Calculated properties

Sc4COS2 in P2/m, monoclinic
functional: r²SCAN
n(Sc 3d) per atom summed over filled states: 1.7
scandium 3d band centre (filled states only, Fermi level at zero): -3.47 eV
n(C 2p) per atom summed over filled states: 3.5
carbon 2p band centre (filled states only, Fermi level at zero): -2.86 eV
n(O 2p) per atom summed over filled states: 5.0
oxygen 2p band centre (filled states only, Fermi level at zero): -6.27 eV